## ordered Sn0.2Si0.8C in I-4m2
DFT (LDA) results
theoretical direct gap E_g,dir: 1.190 eV

## MgZnPI in P3m1, +1.6% biaxial strain in the (0001) plane
AM05 results
strain-induced change in total energy: 4.557 meV atom⁻¹
mean in-plane stress σ_∥ (positive = tensile): 1.466 GPa

## ordered K3Ta0.5Nb0.5O8 in C2
DFT-PBEsol results
theoretical band gap: 2.88 eV

## Zn2GeO3 in P3m1
LDA (VWN) results
theoretical band gap: 0.64 eV

## ordered LiTa0.5Nb0.5O3 in R-3, uniaxial strain ε = -1% along [11-20]
HSE06@PBE results
theoretical band gap: 4.83 eV

## Au4OS in P-43m
PBEsol+D3(BJ) results
ΔE_f: 0.25 eV per atom

## ordered CuSn0.5Si0.5O3 in R3
DFT-PBEsol results
ΔE_f: -1.45 eV per atom

## ordered In1.5Ga0.5O3 in R32
DFT-PBEsol results
mean atomic volume: 12.0 Å3/atom